Calculated properties

| compound | case | functional | remark | result |
|---|---|---|---|---|
| Si(100)-2×1 surface saturated with H–Si–Si–OH dimers, all oriented the same way within a row | C atom (in C12H31MoN4; bonded to 3 H and N; C-N 1.47 Å; one of 2 alike) of reacted Mo(NtBu)2(NMe2)2 (turned into C12H31MoN4 (with H from the slab, on O)), surface concentration Γ = 0.42 nm⁻² | PBEsol ΔSCF on r2SCAN+rVV10 geometries | not checked against measurements; the surface is metastable, as it has a lower form; other products may be lower | core-level C 1s binding-energy shift (relative to C bonded to 3 H and N in gaseous Mo(NtBu)2(NMe2)2) -0.88 eV |
| amorphous SiO2 with a surface OH density of 4.1 nm⁻² | C atom (in a molecule with no bond to the surface; bonded to O and 2 C; one of 2 alike) of intact adsorbed hexafluoroacetylacetone (enol), surface concentration Γ = 0.69 nm⁻² | HSE06 ΔSCF on r2SCAN+rVV10 geometries | not checked against measurements; one small patch, and a learned potential made the glass; the surface is metastable, as it has a lower form | core-level C 1s binding-energy shift (relative to C bonded to O and 2 C in gaseous Hhfac, a mean over 2 such atoms) -0.72 eV |
| clean monoclinic HfO2(-111) surface | C atom (bonded to 3 H and C) of intact adsorbed BuSH, surface concentration Γ = 0.76 nm⁻² | PBEsol ΔSCF on r2SCAN+rVV10 geometries | not checked against measurements | core-level C 1s binding-energy shift (relative to C bonded to 3 H and C in gaseous BuSH) -0.92 eV |
| hydroxylated monoclinic ZrO2(-111), with 4.5 bridging OH per nm² | C atom (bonded to 3 H and In; 1.3 Å above the adsorbate-free surface's top heavy atom) of intact adsorbed InMe3, coverage 0.75 per nm² | r2SCAN ΔSCF on r2SCAN+rVV10 geometries | not checked against measurements; a bond of the surface opens | core-level C 1s binding-energy shift (relative to C bonded to 3 H and In in gaseous InMe3) -1.30 eV; initial-state part of the C 1s shift (relative to C bonded to 3 H and In in gaseous InMe3) 0.00 eV; final-state (screening) part of the C 1s shift (relative to C bonded to 3 H and In in gaseous InMe3) -1.30 eV |
| Ru(0001) with one fcc-bound H atom per top-layer Ru atom | C atom (in C10H31N5Ta, which has no bond to the surface; bonded to 3 H and N; one of 10 alike) of reacted Ta(NMe2)5 (turned into C10H31N5Ta (with H from the slab, with no bond to the surface)), surface concentration Γ = 0.99 nm⁻² | r2SCAN ΔSCF on r2SCAN+rVV10 geometries | not checked against measurements; other products may be lower; the hole is probably overscreened in this small cell; a charge-transfer final state, so the main line may lie higher | core-level C 1s binding-energy shift (relative to C bonded to 3 H and N in gaseous Ta(NMe2)5, after adding the adsorbate-free surface's work function) 1.01 eV |
| amorphous Si3N4 with 4.3 NH2 and 4.3 NH per nm² | C atom (bonded to 3 H and N; C-N 1.48 Å; one of 7 alike) of intact adsorbed Hf(NMe2)4, coverage 0.86 per nm² | PBEsol ΔSCF on r2SCAN+rVV10 geometries | not checked against measurements; one small patch, and a learned potential made the glass; the surface is metastable, as it has a lower form; a bond of the surface opens | core-level C 1s binding-energy shift (relative to C bonded to 3 H and N in gaseous Hf(NMe2)4, a mean over 8 such atoms) -1.14 eV |
| hydroxylated α-Al2O3(0001) surface with 15.3 bridging OH groups per nm² | C atom (in C8H17Cu2N2; bonded to 2 N and C) of the adsorbed product of the step O-H* + [Cu(iPr-amd)]2 → O-Cu2(iPr-amd)* + HiPr-amd (iPr-amd = N,N'-diisopropylacetamidinato), surface concentration Γ = 0.73 nm⁻² | PBEsol ΔSCF on r2SCAN+rVV10 geometries | not checked against measurements; the product may have lower forms; less sure, as electrons probably drifted into a level that the hole pulls down | core-level C 1s binding-energy shift (relative to C bonded to 2 N and C in gaseous [Cu(iPr-amd)]2) -0.70 eV |
| SiO2/4H-SiC (polar faces) | C atom (bonded to 3 Si at 1.78 Å; 2.0 Å from the defect's centre; 3.2 Å into the 4H-SiC from the interface at the C face (000-1) of 4H-SiC) at a Si vacancy (charge -3; spin moment 1 μB; 3.8 Å into the 4H-SiC from the interface at the C face (000-1) of 4H-SiC) in a stack | r2SCAN ΔSCF on HSE06 geometries | atoms' shifts narrowly missed their lab check; one small model of the interface; the mean of any spin-split line | core-level C 1s binding-energy shift (relative to the mean line inside the 4H-SiC without the defect) -3.05 eV |
| cubic diamond (C) | substitutional sulfur paired with substitutional sulfur (S_C–S_C), charge -2, atom: C with 2 C at 1.44 to 1.47 Å and 2 S at 1.67 to 1.94 Å, 1.5 Å from the defect | HSE06 ΔSCF on r2SCAN geometries | such values missed their lab check; one k-point can split like atoms by about 0.3 eV | core-level C 1s binding-energy shift (relative to the perfect crystal) -4.57 eV |
| clean wz-ZnO(10-10) surface | C atom (in C2H6N; bonded to 3 H and N; one of 4 alike) of the adsorbed product of the step Hf(NMe2)3* → Hf(NMe2)2* + NMe2* (earlier: Hf(NMe2)4 dissociates at its bond to NMe2), surface concentration Γ = 0.75 nm⁻² | HSE06 ΔSCF on r2SCAN+rVV10 geometries | not checked against measurements; bonds had lengthened beforehand, which the equation doesn't show; the product may have lower forms | core-level C 1s binding-energy shift (relative to C bonded to 3 H and N in gaseous Hf(NMe2)4, a mean over 8 such atoms) -0.24 eV |
| bare W(110) | C atom (bonded to 2 H and C, and to 3 W of the surface; one of 2 alike) of intact adsorbed (2,4-dimethylpentadienyl)(ethylcyclopentadienyl)ruthenium, coverage 0.88 per nm² | RPBE ΔSCF on r2SCAN+rVV10 geometries | not checked against measurements; partly dissociated, with a bond stretched by over 18% | core-level C 1s binding-energy shift (relative to C bonded to 2 H, C and Ru in gaseous Ru(EtCp)(dmpd), after adding the adsorbate-free surface's work function) 0.21 eV |
| Ge(100)-2×1 surface saturated with H–Ge–Ge–OH dimers, all oriented the same way within a row | C atom (in C4H12NSi; bonded to 3 H and C; one of 2 alike) of the adsorbed product of the step O-H* + SiH2(NEt2)2 → O-SiH2(NEt2)* + HNEt2, surface concentration Γ = 0.78 nm⁻² | r2SCAN ΔSCF on r2SCAN+rVV10 geometries | not checked against measurements; the product may have lower forms | core-level C 1s binding-energy shift (relative to C bonded to 3 H and C in gaseous SiH2(NEt2)2) -0.59 eV; initial-state part of the C 1s shift (relative to C bonded to 3 H and C in gaseous SiH2(NEt2)2) 0.43 eV; final-state (screening) part of the C 1s shift (relative to C bonded to 3 H and C in gaseous SiH2(NEt2)2) -1.02 eV |
| adsorbate-free Cu(111) | C atom (in C4H12N2Ti; bonded to 3 H and N; C-N 1.44 Å; one of 3 alike) of the adsorbed product of the step Ti(NMe2)3* → Ti(NMe2)2* + NMe2* (earlier: Ti(NMe2)4 dissociates at its bond to NMe2), surface concentration Γ = 1.14 nm⁻² | PBEsol ΔSCF on r2SCAN+rVV10 geometries | not checked against measurements; the product may have lower forms | core-level C 1s binding-energy shift (relative to C bonded to 3 H and N in gaseous Ti(NMe2)4, a mean over 8 such atoms, after adding the adsorbate-free surface's work function) -0.18 eV |
| hydroxylated hexagonal La2O3(0001) with a surface OH concentration of 10.0 × 10¹⁴ cm⁻² | C atom (in C7H11HfN; bonded to 3 H and N; one of 2 alike) of the adsorbed product of the step O-H* + O-Hf(C5H5)(NMe2)2* → (O)2Hf(C5H5)(NMe2)* + HNMe2 (earlier: HfCp(NMe2)3 binds at O-H and loses NMe2 as HNMe2), surface concentration Γ = 0.83 nm⁻² | HSE06 ΔSCF on r2SCAN+rVV10 geometries | not checked against measurements; one of several forms of this termination; the surface is metastable, as it has a lower form; the product may have lower forms; a little less sure, as it converged slowly | core-level C 1s binding-energy shift (relative to C bonded to 3 H and N in gaseous HfCp(NMe2)3) -0.89 eV |